Calculated properties

Compound, Space group, Case, Theory, Result
W2NbZrN2, #38, -, HSE06, density of electronic states g(E) within roughly 0.2 eV on either side of the Fermi level 0.450 states/eV per atom
Ta3MoO6, R3, -, HSE06, density of electronic states g(E) within roughly 0.2 eV on either side of the Fermi level 0.350 states/eV per atom
RuNbSi, #187, +3% biaxial strain in the (10-10) plane, MS1, density of electronic states g(E) within roughly 0.2 eV on either side of the Fermi level 0.543 states/eV per atom; mean Fermi speed 5.165 10⁵ m/s; total energy per atom referenced to zero strain 29.92 meV/atom; average of the two in-plane principal stresses (tension taken as positive) 10.48 GPa
W3FeV4, #229, +3.6% shear strain between [110] and [001], TASK, density of electronic states g(E) within roughly 0.2 eV on either side of the Fermi level 0.445 states/eV per atom
RuNbB, #189, -, r²SCAN, density of electronic states g(E) within roughly 0.2 eV on either side of the Fermi level 0.608 states/eV per atom
BiAg4K2As, #25, -, r2SCAN+SOC, density of electronic states g(E) within roughly 0.2 eV on either side of the Fermi level 0.075 states/eV per atom
Sn2AlGaCo4, #47, -, BLYP, density of electronic states g(E) within roughly 0.2 eV on either side of the Fermi level 0.411 states/eV per atom; spin polarisation of the electronic states near the Fermi level 10.59 %; highest spin moment of any atom 0.671 μB
SnTi4PN2, #187, -, HISS, density of electronic states g(E) within roughly 0.2 eV on either side of the Fermi level 0.404 states/eV per atom
Al4PtRh3, #47, at 6 GPa, BEEF-vdW, density of electronic states g(E) within roughly 0.2 eV on either side of the Fermi level 0.280 states/eV per atom
Al5Ag3, #35, -, r²SCAN, density of electronic states g(E) within roughly 0.2 eV on either side of the Fermi level 0.349 states/eV per atom
Pt6TiIn, #123, -, rev-vdW-DF2, density of electronic states g(E) within roughly 0.2 eV on either side of the Fermi level 0.549 states/eV per atom
AlPd2LaMg, #119, -, TM, density of electronic states g(E) within roughly 0.2 eV on either side of the Fermi level 0.570 states/eV per atom